First-principles data

Q: What does HSE06+BSE give for AlBN2 [Pmn21]?
A: The binding energy of the lowest direct exciton is 0.342 eV and the refractive index at 589 nm with excitons is 2.199.

Task: estimate the HSE06+BSE result for hafnon (HfSiO<sub>4</sub>) (-3% strain applied along the [110] axis).
Answer: binding energy of the lowest direct exciton 0.970 eV, energy of the lowest bright exciton 6.662 eV and refractive index at 589 nm with excitons 2.015